Crystal; Space group; Functional; Density of states N(E) averaged over approximately E_F ± 0.2 eV [states/eV per atom]
Ti2Rh2ZnCu; #12; SCAN+rVV10; 0.617